Relaxed structures from a DFT study of these cases:
- interstitial P in TiSi2 (Cmcm)
- a neutral Si vacancy in TiSi2 (Cmcm); the lowest of the inequivalent Si sites
- P trapped at a vacancy of Si in TiSi2 (Cmcm); the lowest of the inequivalent Si sites
- a neutral Ti vacancy in TiSi2 (Cmcm)
- P trapped at a vacancy of Ti in TiSi2 (Cmcm)
- P migration by the interstitial mechanism in TiSi2 (Cmcm); at rest P takes a site of Si and pushes that atom out

They can include metastable forms, forms that only their symmetry keeps from distorting, and reference structures, such as a clean host or a free molecule. Many lattices were held, and may come from another functional. Learned potentials proposed many of the starting structures, and made any amorphous part.

A supercell (1 P, 80 Si and 40 Ti atoms), relaxed in r2SCAN:
121
Lattice="-8.8213 6.7651 -7.1319 -8.8213 6.7651 7.1319 8.8213 6.7651 -7.1319" pbc="T T T"
Si -1.757 13.111 -11.589
Ti -0.015 12.073 -9.854
Si -5.353 10.138 -9.75
Si 1.835 10.135 -9.75
Ti -3.513 12.105 -9.836
Si -5.285 14.315 -9.802
Si -1.761 14.459 -9.739
Si -1.795 10.067 -9.493
Si -5.263 16.926 -8.052
Ti -1.769 8.123 -7.97
Ti -5.314 8.166 -8.015
Ti 1.779 8.164 -8.018
Ti 5.288 8.174 -8.035
Si -3.592 10.147 -7.964
Si 0.049 10.14 -7.982
Si -7.085 10.166 -8.001
Si 3.559 10.161 -7.995
Si -5.281 12.735 -8.031
Si -1.762 12.762 -8.039
Ti -7.043 14.93 -8.028
Ti -3.534 14.94 -8.012
Si 7.06 7.693 -6.307
Si -8.822 14.303 -6.258
Si -6.987 16.9 -6.297
Si -3.548 7.55 -6.228
Si 0.014 7.55 -6.228
Si -7.069 7.561 -6.249
Si 3.536 7.55 -6.245
Si -1.765 10.146 -6.219
Si -8.832 10.173 -6.242
Si -5.323 10.152 -6.214
Si 1.784 10.151 -6.221
Ti -7.061 12.148 -6.241
Ti -3.529 12.133 -6.237
Ti -0.003 12.129 -6.24
Si -5.283 14.307 -6.241
Si -1.763 14.317 -6.235
Ti -8.838 18.838 -6.192
Si -7.035 6.015 -4.458
Si -3.538 5.967 -4.457
Si 0 5.968 -4.457
Si 3.515 5.984 -4.457
Ti -8.813 8.211 -4.457
Ti -5.312 8.17 -4.458
Ti -1.768 8.159 -4.458
Ti 1.777 8.165 -4.458
Ti 5.284 8.204 -4.457
Si -3.533 10.147 -4.458
Si 0.004 10.145 -4.457
Si -10.586 10.195 -4.458
Si -7.074 10.175 -4.457
Si 3.54 10.168 -4.457
Si -5.28 12.732 -4.457
Si -1.763 12.737 -4.457
Si -8.828 12.763 -4.458
Ti -7.026 14.91 -4.458
Ti -3.522 14.927 -4.458
Ti -10.57 15.034 -4.458
P -8.443 16.872 -4.457
Si -5.253 16.916 -4.458
Si -10.534 17.636 -4.458
Si -3.522 3.382 -2.675
Si -0.01 3.385 -2.676
Ti -5.294 5.365 -2.67
Ti -1.77 5.378 -2.678
Ti 1.757 5.37 -2.67
Si -3.548 7.55 -2.687
Si -7.069 7.56 -2.666
Si 0.014 7.55 -2.687
Si -1.765 10.146 -2.695
Si -12.342 10.17 -2.676
Si -8.832 10.174 -2.673
Si -5.323 10.152 -2.701
Si 1.784 10.151 -2.694
Ti -14.113 12.143 -2.674
Ti -7.061 12.148 -2.674
Ti -3.53 12.133 -2.678
Ti -0.003 12.129 -2.674
Ti -10.588 12.15 -2.669
Si -12.35 14.33 -2.672
Si -8.823 14.303 -2.657
Si -5.283 14.307 -2.674
Si -1.763 14.316 -2.68
Si -3.593 10.147 -0.951
Ti 0.003 1.416 -0.907
Si -1.766 3.405 -0.899
Si -7.076 5.969 -0.902
Si -3.539 5.982 -0.894
Si 0.002 5.97 -0.902
Ti -1.769 8.123 -0.944
Ti -8.818 8.182 -0.877
Ti -5.314 8.166 -0.9
Si 0.049 10.14 -0.933
Si -10.587 10.17 -0.884
Si -7.085 10.166 -0.914
Si -15.898 12.734 -0.881
Si -12.36 12.747 -0.889
Si -8.819 12.736 -0.881
Si -5.281 12.735 -0.883
Si -1.762 12.762 -0.876
Si -1.796 10.066 0.578
Si -5.353 10.138 0.835
Si -3.52 3.405 0.893
Ti -5.292 5.378 0.891
Ti -1.767 5.385 0.886
Si -7.07 7.541 0.888
Si -3.529 7.564 0.889
Si -12.343 10.147 0.891
Si -8.831 10.15 0.894
Ti -14.114 12.13 0.887
Ti -10.591 12.143 0.895
Ti -7.065 12.136 0.888
Ti -3.513 12.105 0.921
Si -7.069 5.972 2.675
Si -3.528 6 2.675
Ti -5.329 8.132 2.675
Ti -8.825 8.166 2.674
Si -3.85 10.104 2.674
Si -10.587 10.158 2.674
Si -7.087 10.157 2.675
Si -7.07 7.541 4.461

A supercell (1 P, 80 Si and 40 Ti atoms), relaxed in r2SCAN:
121
Lattice="-8.8213 6.7651 -7.1319 -8.8213 6.7651 7.1319 8.8213 6.7651 -7.1319" pbc="T T T"
Si -1.745 12.732 -11.577
P 1.765 10.091 -10.15
Si -1.807 10.129 -9.862
Si -5.295 10.15 -9.803
Ti -3.526 12.13 -9.808
Ti 0.047 12.071 -9.784
Si -5.278 14.315 -9.796
Si -1.756 14.315 -9.807
Ti 1.766 8.273 -8.056
Si 1.765 10.882 -8.069
Ti -1.81 8.122 -8.021
Ti 5.34 8.121 -8.021
Ti -5.294 8.163 -8.024
Si -0.332 10.081 -7.994
Si 3.863 10.081 -7.994
Si -7.057 10.158 -8.025
Si -3.552 10.152 -8.022
Si -5.288 12.733 -8.025
Si -1.763 12.743 -8.023
Ti -7.057 14.922 -8.027
Ti -3.511 14.928 -8.024
Si -5.287 16.908 -8.023
Si -7.056 7.572 -6.255
Ti 0.03 12.102 -6.256
Si -8.83 14.314 -6.251
Si -5.283 14.314 -6.252
Si -7.056 16.908 -6.268
Si -3.541 7.539 -6.234
Si 7.071 7.539 -6.234
Si 0.002 7.563 -6.242
Si 3.529 7.562 -6.241
Si -8.815 10.147 -6.244
Si -5.298 10.147 -6.244
Si -1.824 10.135 -6.173
Ti -7.057 12.136 -6.246
Ti -3.532 12.131 -6.238
Si -1.756 14.31 -6.237
Ti -8.817 18.894 -6.239
Si 1.765 10.085 -5.941
Si -7.056 6.038 -4.458
Si -0.007 5.982 -4.454
Si 3.537 5.982 -4.453
Ti -8.826 8.177 -4.467
Ti -5.287 8.177 -4.467
Si -7.056 10.171 -4.466
Si -8.825 12.736 -4.468
Si -5.288 12.736 -4.468
Si -1.75 12.728 -4.465
Ti -10.595 14.929 -4.467
Ti -7.056 14.912 -4.496
Ti -3.517 14.929 -4.468
Si -8.869 16.906 -4.525
Si -5.244 16.906 -4.524
Si -3.547 5.967 -4.445
Ti 1.765 8.13 -4.417
Ti -1.782 8.161 -4.447
Ti 5.312 8.161 -4.447
Si -0.05 10.143 -4.4
Si 3.58 10.143 -4.399
Si -10.555 10.16 -4.431
Si -3.558 10.16 -4.431
Si -3.484 3.363 -2.73
Si 0.003 3.385 -2.671
Ti -5.338 5.306 -2.652
Ti -1.766 5.365 -2.676
Ti 1.765 5.376 -2.675
Si -3.535 7.55 -2.675
Si -0.014 7.55 -2.664
Si -7.056 7.717 -2.737
Si -12.324 10.149 -2.65
Si -1.789 10.149 -2.65
Si 1.765 10.147 -2.651
Si -8.81 10.171 -2.673
Si -5.303 10.171 -2.673
Ti -14.114 12.13 -2.666
Ti -10.582 12.142 -2.675
Ti -3.531 12.142 -2.676
Ti 0.001 12.13 -2.666
Ti -7.056 12.15 -2.677
Si -12.361 14.303 -2.68
Si -8.842 14.296 -2.679
Si -5.271 14.296 -2.679
Si -1.752 14.303 -2.68
Ti 0.002 1.398 -0.892
Si -1.739 3.386 -0.89
Si -3.529 5.978 -0.891
Si -0.004 5.968 -0.893
Si -7.056 6.354 -0.891
Ti -8.829 8.202 -0.89
Ti -5.284 8.203 -0.89
Ti -1.781 8.162 -0.892
Si -0.005 10.143 -0.89
Si -10.571 10.169 -0.891
Si -7.056 10.195 -0.887
Si -3.541 10.169 -0.891
Si -15.878 12.74 -0.888
Si -12.359 12.735 -0.889
Si -1.754 12.734 -0.889
Si -8.819 12.752 -0.885
Si -5.294 12.752 -0.885
Ti -5.322 5.337 0.876
Ti -1.76 5.366 0.894
Si -3.536 7.545 0.895
Si -12.321 10.148 0.864
Si -1.792 10.148 0.865
Si -8.814 10.17 0.898
Si -5.299 10.17 0.897
Ti -14.117 12.129 0.893
Ti -10.582 12.142 0.897
Ti -7.056 12.148 0.899
Ti -3.53 12.142 0.897
Si -3.468 3.37 0.959
Si -7.056 7.695 0.965
Si -7.057 6.002 2.673
Si -3.542 5.963 2.668
Ti -8.83 8.175 2.687
Ti -5.283 8.176 2.687
Si -10.565 10.161 2.656
Si -7.056 10.169 2.685
Si -3.548 10.161 2.656
Si -7.056 7.558 4.467

A supercell (1 P, 80 Si and 40 Ti atoms), relaxed in r2SCAN:
121
Lattice="-8.8213 6.7651 -7.1319 -8.8213 6.7651 7.1319 8.8213 6.7651 -7.1319" pbc="T T T"
Si -1.757 12.746 -11.59
Si -1.743 10.138 -9.825
Si 1.764 10.127 -9.799
Si -5.248 10.152 -9.849
Ti -3.514 12.134 -9.815
Ti -0.01 12.121 -9.802
Si -5.285 14.32 -9.813
Si -1.745 14.333 -9.822
Si -7.057 10.255 -8.289
Si -3.482 10.166 -8.071
Ti -5.338 8.199 -7.968
Ti -1.765 8.171 -8.025
Ti 1.764 8.159 -8.021
Ti 5.292 8.171 -8.025
Si 0.004 10.151 -8.022
Si 3.524 10.151 -8.021
Si -5.286 12.746 -8.031
Si -1.75 12.761 -8.031
Ti -7.058 14.914 -8.028
Ti -3.527 14.919 -8.027
Si -5.295 16.881 -8.024
P -7.057 7.111 -6.242
Si -3.513 7.547 -6.241
Si 7.041 7.547 -6.24
Si -0.005 7.565 -6.24
Si 3.532 7.564 -6.24
Si -7.057 9.313 -6.239
Si 1.764 10.143 -6.24
Si -1.744 10.15 -6.24
Si -9.101 10.251 -6.24
Si -5.013 10.252 -6.24
Ti -7.058 12.067 -6.24
Ti 0.003 12.135 -6.24
Ti -3.488 12.177 -6.24
Si -8.822 14.308 -6.24
Si -5.293 14.308 -6.24
Si -1.749 14.33 -6.24
Si -7.057 16.858 -6.24
Ti -8.819 18.851 -6.24
Si -3.536 5.98 -4.459
Si -0.015 5.983 -4.47
Si 3.543 5.983 -4.469
Ti -8.777 8.2 -4.512
Ti -5.337 8.199 -4.512
Ti -1.765 8.171 -4.456
Ti 1.764 8.159 -4.46
Ti 5.292 8.171 -4.456
Si 0.004 10.151 -4.459
Si 3.524 10.151 -4.459
Ti -10.588 14.919 -4.454
Ti -7.057 14.914 -4.452
Ti -3.527 14.919 -4.454
Si -8.82 16.882 -4.456
Si -5.295 16.882 -4.457
Si -7.058 5.748 -4.391
Si -10.633 10.166 -4.41
Si -3.482 10.166 -4.41
Si -8.829 12.745 -4.45
Si -5.286 12.745 -4.45
Si -1.751 12.761 -4.45
Si -7.057 10.255 -4.191
Si -3.55 3.373 -2.693
Si -0.045 3.387 -2.717
Ti -5.283 5.356 -2.67
Ti -1.78 5.368 -2.683
Ti 1.764 5.408 -2.717
Si -7.057 7.507 -2.702
Si -3.548 7.567 -2.69
Si -0.009 7.555 -2.681
Si -12.371 10.138 -2.655
Si -1.743 10.138 -2.655
Si 1.764 10.127 -2.681
Ti -14.104 12.121 -2.679
Ti -10.601 12.134 -2.665
Ti -3.514 12.134 -2.665
Ti -0.011 12.12 -2.679
Si -12.37 14.333 -2.659
Si -8.83 14.32 -2.668
Si -5.285 14.32 -2.668
Si -1.745 14.333 -2.659
Si -8.867 10.152 -2.631
Si -5.248 10.152 -2.631
Ti -7.057 12.173 -2.631
Si -15.879 12.507 -0.958
Si -1.812 3.401 -0.939
Si -7.058 5.976 -0.886
Si -3.543 5.996 -0.898
Si -0.007 5.98 -0.899
Ti -8.817 8.166 -0.896
Ti -5.298 8.166 -0.896
Ti -1.767 8.153 -0.895
Si -10.604 10.145 -0.872
Si -7.057 10.15 -0.875
Si -3.511 10.145 -0.872
Si 0.001 10.116 -0.892
Si -12.358 12.746 -0.89
Si -8.837 12.748 -0.879
Si -5.278 12.748 -0.879
Si -1.757 12.746 -0.89
Ti 0.045 1.434 -0.836
Si -3.55 3.385 0.892
Ti -5.297 5.37 0.892
Ti -1.806 5.412 0.892
Si -7.057 7.56 0.892
Si -3.544 7.565 0.892
Si -12.353 10.121 0.892
Si -8.824 10.146 0.892
Si -5.291 10.146 0.892
Si -1.762 10.12 0.892
Ti -14.117 12.086 0.892
Ti -10.604 12.129 0.892
Ti -7.058 12.135 0.892
Ti -3.511 12.129 0.892
Si -7.058 5.975 2.669
Si -3.543 5.996 2.682
Ti -8.816 8.165 2.68
Ti -5.298 8.165 2.68
Si -10.604 10.145 2.656
Si -7.057 10.15 2.659
Si -3.511 10.145 2.656
Si -7.057 7.505 4.486

A supercell (1 P, 80 Si and 40 Ti atoms), relaxed in r2SCAN:
121
Lattice="-8.8213 6.7651 -7.1319 -8.8213 6.7651 7.1319 8.8213 6.7651 -7.1319" pbc="T T T"
Si -1.774 12.761 -11.574
Si -5.184 14.254 -9.911
Si -5.286 10.127 -9.823
Si -1.794 10.15 -9.762
Ti -3.514 12.115 -9.813
Ti -0.013 12.171 -9.762
Si -1.765 14.329 -9.799
Si 1.764 10.207 -9.747
Ti -7.058 14.727 -8.455
Si -5.294 12.698 -8.073
Si -5.287 16.918 -8.066
Ti -5.295 8.161 -8.035
Ti -1.777 8.162 -8.011
Ti 1.764 8.168 -8.021
Ti 5.305 8.162 -8.011
Si -7.057 10.142 -8.047
Si -3.547 10.14 -8.012
Si -0.008 10.158 -7.999
Si 3.536 10.158 -7.999
Si -1.774 12.748 -8.016
Ti -3.53 14.914 -8.039
P -7.055 15.557 -6.439
Si -7.058 7.622 -6.258
Ti -7.057 12.093 -6.255
Si -8.828 14.203 -6.257
Si -5.284 14.201 -6.257
Si -0.01 7.541 -6.245
Si 3.538 7.541 -6.245
Si -3.534 7.563 -6.246
Si 7.062 7.563 -6.246
Si -8.815 10.135 -6.24
Si -5.299 10.134 -6.24
Si -1.773 10.159 -6.238
Si 1.764 10.156 -6.234
Ti -3.531 12.112 -6.244
Ti -0.007 12.146 -6.236
Si -1.783 14.319 -6.236
Ti -8.885 18.972 -6.232
Si -7.058 17.494 -5.776
Si -0.024 5.91 -4.503
Si 3.552 5.911 -4.502
Ti -1.794 8.167 -4.495
Ti 1.764 8.159 -4.467
Ti 5.322 8.167 -4.494
Si -10.578 10.152 -4.457
Si -3.537 10.151 -4.457
Si -0.008 10.152 -4.47
Si 3.536 10.152 -4.47
Si -1.771 12.74 -4.456
Ti -10.573 14.927 -4.453
Ti -3.542 14.927 -4.453
Si -3.52 5.996 -4.443
Si -7.058 6.122 -4.418
Ti -8.821 8.174 -4.449
Ti -5.294 8.173 -4.449
Si -7.057 10.152 -4.447
Si -8.807 12.714 -4.436
Si -5.308 12.713 -4.436
Si -8.911 16.963 -4.342
Si -5.204 16.963 -4.342
Ti -7.058 14.916 -4.248
Si -0.11 7.489 -2.779
Si -0.007 3.362 -2.691
Ti -1.779 5.349 -2.681
Ti 1.764 5.328 -2.734
Si -3.528 7.564 -2.667
Si -12.356 10.143 -2.68
Si -8.826 10.143 -2.663
Si -5.289 10.143 -2.663
Si -1.758 10.143 -2.68
Si 1.764 10.163 -2.688
Ti -14.114 12.144 -2.684
Ti -10.587 12.13 -2.674
Ti -3.528 12.129 -2.674
Ti -0.001 12.144 -2.684
Si -12.345 14.325 -2.684
Si -1.77 14.326 -2.684
Si -3.5 3.385 -2.63
Ti -5.28 5.406 -2.63
Si -7.057 7.629 -2.628
Ti -7.057 12.122 -2.648
Si -8.868 14.283 -2.632
Si -5.247 14.283 -2.632
Ti 0.001 1.396 -0.903
Si -1.747 3.376 -0.88
Si 0.001 5.933 -0.941
Si -7.057 5.999 -0.878
Si -3.52 5.983 -0.884
Ti -1.762 8.149 -0.906
Ti -8.833 8.169 -0.875
Ti -5.281 8.169 -0.875
Si -10.6 10.146 -0.891
Si -7.057 10.148 -0.881
Si -3.514 10.146 -0.891
Si -0.006 10.153 -0.934
Si -15.879 12.746 -0.881
Si -8.834 12.713 -0.876
Si -5.281 12.713 -0.876
Si -12.339 12.751 -0.913
Si -1.776 12.751 -0.913
Si -3.52 3.394 0.894
Ti -1.762 5.348 0.888
Ti -5.286 5.381 0.895
Si -7.057 7.568 0.899
Si -3.511 7.554 0.896
Si -12.386 10.128 0.882
Si -8.834 10.14 0.888
Si -5.28 10.14 0.888
Si -1.729 10.128 0.882
Ti -10.606 12.123 0.881
Ti -7.057 12.124 0.885
Ti -3.509 12.123 0.881
Ti -14.051 12.206 0.9
Si -7.057 5.98 2.67
Si -3.522 5.975 2.676
Ti -8.829 8.158 2.668
Ti -5.286 8.158 2.668
Si -10.6 10.144 2.665
Si -7.057 10.135 2.661
Si -3.515 10.144 2.666
Si -7.057 7.554 4.449

A supercell (1 P, 80 Si and 40 Ti atoms), relaxed in r2SCAN:
121
Lattice="-8.8213 6.7651 -7.1319 -8.8213 6.7651 7.1319 8.8213 6.7651 -7.1319" pbc="T T T"
Si -1.779 12.757 -11.582
Si -5.293 10.123 -9.813
Si -1.79 10.135 -9.783
Si 1.711 10.154 -9.754
Ti -3.523 12.121 -9.815
Ti -0.016 12.132 -9.797
Si -5.293 14.29 -9.791
Si -1.78 14.333 -9.796
Si -5.293 16.988 -8.318
Si -5.293 12.58 -8.09
Ti -5.293 8.14 -8.026
Ti -1.766 8.153 -8.024
Ti 1.768 8.168 -8.023
Ti 5.29 8.168 -8.023
Si -7.048 10.121 -8.024
Si -3.537 10.121 -8.024
Si -0.025 10.147 -8
Si 3.529 10.151 -8.005
Si -1.775 12.748 -8.026
Ti -7.02 14.972 -7.978
Ti -3.565 14.973 -7.978
Si -7.055 7.531 -6.24
Si -3.53 7.531 -6.24
Si 0.011 7.56 -6.24
Si 3.529 7.558 -6.24
Si 7.046 7.56 -6.24
Si -8.809 10.125 -6.24
Si -5.293 10.094 -6.24
Si -1.777 10.126 -6.24
Si 1.758 10.151 -6.24
Ti -7.065 12.086 -6.24
Ti -3.521 12.087 -6.24
Ti -0.017 12.134 -6.24
Si -5.294 13.926 -6.24
Si -8.833 14.312 -6.24
Si -1.753 14.313 -6.24
P -5.292 16.148 -6.239
Si -7.375 16.983 -6.24
Ti -8.865 18.938 -6.24
Si -7.063 5.969 -4.451
Si -3.523 5.97 -4.452
Si 0.015 5.992 -4.451
Si 3.529 5.977 -4.464
Ti -5.293 8.139 -4.454
Ti -8.819 8.153 -4.455
Ti -1.766 8.153 -4.455
Ti 1.768 8.168 -4.458
Ti 5.29 8.168 -4.458
Si -10.561 10.147 -4.479
Si -7.048 10.121 -4.456
Si -3.537 10.121 -4.456
Si -0.025 10.147 -4.479
Si 3.528 10.151 -4.475
Si -8.811 12.747 -4.453
Si -1.775 12.748 -4.453
Ti -10.587 14.932 -4.455
Ti -7.02 14.973 -4.502
Ti -3.566 14.974 -4.501
Si -5.293 12.581 -4.389
Si -8.879 16.931 -4.4
Si -5.293 16.989 -4.162
Si 0.026 3.37 -2.65
Ti -1.748 5.367 -2.665
Ti 1.759 5.356 -2.683
Si -7.064 7.55 -2.67
Si -3.521 7.55 -2.67
Si 0.016 7.567 -2.664
Si -8.795 10.135 -2.697
Si -5.293 10.122 -2.666
Si -1.79 10.135 -2.697
Si -12.297 10.154 -2.726
Si 1.711 10.153 -2.726
Ti -10.569 12.132 -2.682
Ti -7.063 12.121 -2.664
Ti -3.523 12.121 -2.664
Ti -0.017 12.132 -2.683
Ti -14.114 12.169 -2.717
Si -12.343 14.315 -2.678
Si -8.806 14.332 -2.684
Si -5.293 14.29 -2.689
Si -1.78 14.332 -2.684
Si -3.476 3.389 -2.622
Ti -5.293 5.404 -2.631
Ti 0.002 1.388 -0.892
Si -1.74 3.382 -0.868
Si -7.072 5.981 -0.879
Si -3.513 5.981 -0.878
Si 0.011 5.982 -0.894
Ti -8.82 8.166 -0.893
Ti -5.293 8.153 -0.889
Ti -1.766 8.166 -0.893
Si -7.051 10.148 -0.89
Si -3.535 10.148 -0.89
Si -10.527 10.165 -0.948
Si -0.058 10.165 -0.948
Si -15.884 12.735 -0.896
Si -12.344 12.735 -0.896
Si -5.293 12.742 -0.884
Si -8.806 12.757 -0.897
Si -1.779 12.757 -0.897
Si -3.523 3.386 0.892
Ti -5.293 5.371 0.892
Ti -1.747 5.368 0.892
Si -7.061 7.564 0.892
Si -3.525 7.564 0.892
Si -8.797 10.144 0.892
Si -5.293 10.138 0.892
Si -1.789 10.144 0.892
Si -12.03 10.219 0.892
Ti -14.115 12.011 0.892
Ti -7.053 12.132 0.892
Ti -3.532 12.132 0.892
Ti -10.541 12.173 0.892
Si -7.072 5.981 2.663
Si -3.513 5.981 2.663
Ti -8.819 8.166 2.677
Ti -5.293 8.153 2.674
Si -7.051 10.148 2.674
Si -3.535 10.148 2.674
Si -10.527 10.165 2.732
Si -7.064 7.55 4.454

A supercell (1 P, 80 Si and 40 Ti atoms), relaxed in r2SCAN:
121
Lattice="-8.8213 6.7651 -7.1319 -8.8213 6.7651 7.1319 8.8213 6.7651 -7.1319" pbc="T T T"
Si -1.755 12.727 -11.6
Si 1.764 10.128 -9.795
Si -5.3 10.179 -9.808
Si -1.784 10.153 -9.789
Ti -3.527 12.144 -9.809
Ti 0.032 12.131 -9.845
Si -5.287 14.322 -9.813
Si -1.751 14.305 -9.818
Ti -5.273 8.229 -8.02
Ti -1.783 8.169 -8.022
Ti 1.764 8.162 -8.025
Ti 5.312 8.169 -8.022
Si -7.058 10.211 -8.023
Si -3.535 10.18 -8.024
Si -0.003 10.152 -8.029
Si 3.531 10.152 -8.029
Si -1.742 12.736 -8.033
Si -5.293 12.758 -8.023
Ti -3.487 14.887 -8.024
Ti -7.057 15.004 -8.02
Si -4.998 16.824 -8.016
Si -7.057 17.735 -8.01
Si -0.016 7.552 -6.253
Si 3.544 7.552 -6.253
Si 1.764 10.149 -6.262
Si -1.782 10.156 -6.263
Si -3.537 7.554 -6.231
Si 7.065 7.553 -6.23
Si -7.057 7.885 -6.192
Si -8.824 10.193 -6.236
Si -5.29 10.193 -6.236
Ti 0.007 12.133 -6.249
Ti -7.058 12.152 -6.234
Ti -3.522 12.15 -6.239
Si -8.832 14.319 -6.233
Si -5.283 14.319 -6.233
Si -1.748 14.302 -6.236
Ti -8.767 18.854 -6.24
Si -7.057 16.781 -5.958
Si -3.537 5.962 -4.468
Si -0.008 5.981 -4.464
Si 3.536 5.981 -4.464
P -7.057 6.14 -4.491
Ti 1.764 8.128 -4.502
Ti -1.782 8.169 -4.467
Ti 5.309 8.169 -4.467
Si -0.045 10.149 -4.505
Si 3.573 10.149 -4.505
Si -10.573 10.17 -4.476
Si -3.542 10.17 -4.476
Ti -8.82 8.185 -4.445
Ti -5.295 8.185 -4.445
Si -7.057 10.184 -4.443
Si -8.835 12.742 -4.45
Si -5.28 12.742 -4.45
Si -1.739 12.732 -4.445
Ti -10.605 14.926 -4.446
Ti -7.057 14.863 -4.41
Ti -3.51 14.926 -4.447
Si -8.865 16.883 -4.409
Si -5.25 16.883 -4.409
Si 1.764 10.054 -2.949
Si -3.509 3.388 -2.657
Si 0.006 3.414 -2.676
Ti -5.325 5.366 -2.714
Ti -1.766 5.379 -2.677
Ti 1.764 5.39 -2.679
Si -3.542 7.54 -2.686
Si -7.057 7.619 -2.651
Si -0.007 7.557 -2.681
Si -12.305 10.136 -2.724
Si -1.809 10.136 -2.724
Si -8.823 10.158 -2.671
Si -5.292 10.158 -2.671
Ti -10.592 12.132 -2.673
Ti -7.057 12.142 -2.668
Ti -3.523 12.132 -2.673
Si -12.362 14.316 -2.675
Si -8.841 14.313 -2.659
Si -5.274 14.313 -2.659
Si -1.753 14.316 -2.675
Ti -14.155 12.098 -2.624
Ti 0.04 12.098 -2.623
Ti -0.02 1.463 -0.888
Si -1.759 3.415 -0.892
Si -7.057 5.979 -0.907
Si -3.551 5.971 -0.901
Si -0.001 5.993 -0.891
Ti -1.807 8.122 -0.892
Ti -8.822 8.168 -0.896
Ti -5.292 8.168 -0.895
Si -0.295 10.059 -0.884
Si -10.566 10.152 -0.89
Si -7.057 10.159 -0.892
Si -3.548 10.152 -0.89
Si -8.829 12.732 -0.889
Si -5.285 12.733 -0.889
Si -12.352 12.755 -0.881
Si -1.763 12.756 -0.881
Si -15.879 13.187 -0.847
Si -3.512 3.391 0.869
Ti -5.3 5.368 0.884
Ti -1.772 5.385 0.893
Si -3.545 7.537 0.896
Si -7.057 7.556 0.881
Si -12.301 10.131 0.948
Si -8.817 10.15 0.889
Si -1.814 10.131 0.948
Si -5.297 10.15 0.889
Ti -14.169 12.088 0.892
Ti -10.587 12.128 0.893
Ti -7.057 12.141 0.888
Ti -3.527 12.128 0.893
Si -7.058 6.011 2.688
Si -3.554 5.966 2.687
Ti -8.827 8.179 2.665
Ti -5.288 8.179 2.665
Si -10.562 10.16 2.695
Si -7.057 10.173 2.665
Si -3.553 10.16 2.695
Si -7.057 7.709 4.392

A supercell (1 P, 80 Si and 40 Ti atoms), relaxed in r2SCAN:
121
Lattice="-8.8213 6.7651 -7.1319 -8.8213 6.7651 7.1319 8.8213 6.7651 -7.1319" pbc="T T T"
Si -1.741 12.735 -11.598
Si -5.293 10.14 -9.82
Si -1.743 10.149 -9.806
Ti -3.513 12.119 -9.829
Ti -0.006 12.152 -9.782
Si -5.293 14.28 -9.824
Si -1.75 14.308 -9.818
Si 1.767 10.179 -9.725
Si -5.293 12.622 -8.087
Ti -7.072 14.882 -8.084
Ti -3.514 14.882 -8.084
Si -5.293 16.841 -8.134
Ti -5.293 8.167 -8.05
Ti -1.762 8.16 -8.025
Ti 1.767 8.163 -8.005
Ti 5.289 8.163 -8.005
Si -7.062 10.144 -8.038
Si -3.524 10.144 -8.038
Si 3.528 10.134 -7.952
Si -0.002 10.163 -8.008
Si -1.769 12.734 -8.028
Si -7.161 16.854 -6.402
Si -7.037 7.569 -6.258
Si -3.55 7.568 -6.257
Si -5.293 10.128 -6.251
Ti -7.055 12.108 -6.252
Ti -3.531 12.107 -6.252
Si -5.293 14.126 -6.32
Si -0.009 7.556 -6.24
Si 3.528 7.551 -6.231
Si 7.065 7.556 -6.24
Si -8.806 10.134 -6.238
Si -1.78 10.134 -6.238
Si 1.747 10.148 -6.21
Ti -0.041 12.128 -6.193
Si -8.811 14.3 -6.248
Si -1.775 14.3 -6.248
Ti -8.802 18.892 -6.247
P -5.293 16.348 -5.143
Si -0.024 5.969 -4.466
Si 3.528 5.954 -4.47
Ti 1.754 8.146 -4.46
Ti 5.303 8.146 -4.46
Ti -8.805 8.169 -4.455
Ti -1.782 8.168 -4.455
Si -10.565 10.135 -4.459
Si -0.022 10.134 -4.459
Si 3.528 10.135 -4.46
Si -7.043 10.154 -4.459
Si -3.544 10.153 -4.459
Si -8.804 12.736 -4.453
Si -1.782 12.736 -4.452
Ti -7.07 14.879 -4.483
Ti -3.516 14.879 -4.483
Si -7.035 6.074 -4.432
Si -3.555 6.07 -4.431
Ti -5.293 8.188 -4.436
Si -5.293 12.686 -4.445
Ti -10.551 14.938 -4.443
Si -8.757 16.934 -4.441
Si -5.298 4.581 -4.139
Si -0.022 3.384 -2.674
Ti -1.76 5.387 -2.651
Ti 1.748 5.354 -2.697
Si -0.015 7.543 -2.686
Si -12.335 10.138 -2.708
Si -8.793 10.15 -2.69
Si -1.793 10.149 -2.69
Si 1.749 10.138 -2.708
Ti -14.114 12.13 -2.683
Ti -10.568 12.135 -2.687
Ti -7.051 12.136 -2.664
Ti -3.536 12.135 -2.664
Ti -0.019 12.134 -2.688
Si -12.335 14.343 -2.686
Si -8.81 14.318 -2.659
Si -5.293 14.308 -2.672
Si -1.776 14.317 -2.658
Si -3.533 3.415 -2.594
Si -7.056 7.59 -2.613
Si -3.531 7.59 -2.614
Si -5.293 10.146 -2.647
Ti -5.293 5.557 -2.187
Si -10.537 10.149 -0.956
Si -0.05 10.149 -0.956
Ti -0.003 1.395 -0.893
Si -1.764 3.398 -0.877
Si 0.003 5.969 -0.897
Ti -8.84 8.181 -0.879
Ti -1.747 8.181 -0.879
Si -7.065 10.167 -0.87
Si -3.521 10.166 -0.87
Si -8.825 12.739 -0.884
Si -5.293 12.743 -0.88
Si -1.762 12.739 -0.884
Si -15.913 12.769 -0.926
Si -12.317 12.769 -0.926
Si -7.18 6.047 -0.77
Si -3.407 6.048 -0.77
Ti -5.293 8.206 -0.821
Si -12.247 10.09 0.73
Ti -14.114 12.068 0.715
Si -3.513 3.382 0.921
Ti -5.293 5.38 0.919
Ti -1.724 5.363 0.938
Si -7.087 7.628 0.946
Si -3.5 7.629 0.946
Si -8.847 10.15 0.907
Si -1.74 10.149 0.907
Si -5.293 10.162 0.909
Ti -10.606 12.127 0.886
Ti -7.068 12.135 0.898
Ti -3.518 12.135 0.898
Si -7.071 5.99 2.683
Si -3.515 5.99 2.683
Ti -8.857 8.173 2.688
Ti -5.293 8.171 2.684
Si -10.651 10.169 2.691
Si -7.077 10.151 2.679
Si -3.51 10.151 2.679
Si -7.073 7.577 4.446
